Computed values

1. Pb₂RhF₇ (space group #14): r2SCAN, of the electrons alone, at long wavelengths real part of the refractive index 1.843, birefringence magnitude 0.027
2. Rb2CaSn3O8 (space group R-3m): r2SCAN, of the electrons alone, at long wavelengths real part of the refractive index 1.745, birefringence magnitude 0.215
3. Ba5O4(O2) (space group Cm): PBEsol, of the electrons alone, at long wavelengths real part of the refractive index 2.062, birefringence magnitude 0.055
4. LaCuZnP₂ (space group #156): r2SCAN, of the electrons alone, at long wavelengths real part of the refractive index 4.002, birefringence magnitude 0.185
5. lithium tetrafluoroborate (space group #152): r2SCAN, of the electrons alone, at long wavelengths real part of the refractive index 1.297, birefringence magnitude 0.003
6. lithium hexafluorobismuthate (space group #148): r2SCAN, of the electrons alone, at long wavelengths real part of the refractive index 1.527, birefringence magnitude 0.000
7. MoSI (space group F-43m): r2SCAN, of the electrons alone real part of the refractive index 2.915, birefringence magnitude 0.000
8. SnB₂O₃F₂ (space group #157): PBE, of the electrons alone real part of the refractive index 1.816, birefringence magnitude 0.040
9. Li₂PoO₃ (space group #15): r2SCAN, of the electrons alone real part of the refractive index 2.371, birefringence magnitude 0.378
10. TlAuZrTe₃ (space group #36): r2SCAN, of the electrons alone, at long wavelengths real part of the refractive index 3.782, birefringence magnitude 0.744
11. K₂NaB₃O₆ (space group #15): r2SCAN, of the electrons alone, at long wavelengths real part of the refractive index 1.531, birefringence magnitude 0.102
12. LiCaF3 (space group Pm-3m): PBEsol, of the electrons alone, at long wavelengths real part of the refractive index 1.578, birefringence magnitude 0.000
13. Tl2GeF6 (space group R3): r2SCAN, of the electrons alone, at long wavelengths real part of the refractive index 1.583, birefringence magnitude 0.018
14. potassium lutetium tetrafluoride (space group #63): r2SCAN, of the electrons alone, at long wavelengths real part of the refractive index 1.390, birefringence magnitude 0.002
15. Nd₈Ti₉O₂₄S₆ (space group #12): r2SCAN, of the electrons alone, at long wavelengths real part of the refractive index 2.426, birefringence magnitude 0.069
16. Li5OBr3 (space group Immm): PBEsol, of the electrons alone real part of the refractive index 1.878, birefringence magnitude 0.023
17. Li₂TiWO₆ (space group #146): r2SCAN, of the electrons alone, at long wavelengths real part of the refractive index 2.272, birefringence magnitude 0.073
18. KLiO (space group #194): r2SCAN, of the electrons alone, at long wavelengths real part of the refractive index 1.705, birefringence magnitude 0.151
19. Pb₂BeTeO₆ (space group #225): r2SCAN, of the electrons alone, at long wavelengths real part of the refractive index 2.350, birefringence magnitude 0.000
20. lanthanum beryllate (space group #15): r2SCAN, of the electrons alone, at long wavelengths real part of the refractive index 2.060, birefringence magnitude 0.078
21. Sm₂Hf₂O₇ pyrochlore: r2SCAN, of the electrons alone, at long wavelengths real part of the refractive index 2.065, birefringence magnitude 0.000
22. LiV₂ReO₉ (space group #156): r2SCAN, of the electrons alone, at long wavelengths real part of the refractive index 1.702, birefringence magnitude 0.243
23. wolframite-type gallium tantalate: r2SCAN, of the electrons alone, at long wavelengths real part of the refractive index 2.151, birefringence magnitude 0.108
24. La₄O₄Se₃ (space group #38): r2SCAN, of the electrons alone, at long wavelengths real part of the refractive index 2.673, birefringence magnitude 1.097
25. palmierite-type barium phosphate: r2SCAN, of the electrons alone, at long wavelengths real part of the refractive index 1.764, birefringence magnitude 0.006 [experiment: refractive index = 1.514 (at 589 nm, least principal value)]
26. potassium sodium hexafluorosilicate (space group #146): r2SCAN, of the electrons alone, at long wavelengths real part of the refractive index 1.341, birefringence magnitude 0.001
27. wolframite-type scandium tantalate (space group #13): r2SCAN, of the electrons alone, at long wavelengths real part of the refractive index 2.160, birefringence magnitude 0.099
28. WMo₄Te₄Se₆ (space group #8): r2SCAN, of the electrons alone, at long wavelengths real part of the refractive index 3.585, birefringence magnitude 1.628
29. Cs₃V₅O₁₄ (space group #157): r2SCAN, of the electrons alone, at long wavelengths real part of the refractive index 1.990, birefringence magnitude 0.450
30. K2NiF4-type potassium tetrafluorozincate: r2SCAN, of the electrons alone, at long wavelengths real part of the refractive index 1.449, birefringence magnitude 0.008
31. Rb2LiAlF6 (space group I4/mmm): r2SCAN, of the electrons alone, at long wavelengths real part of the refractive index 1.451, birefringence magnitude 0.001
32. RbKWO4 (space group P3m1): r2SCAN, of the electrons alone, at long wavelengths real part of the refractive index 1.587, birefringence magnitude 0.021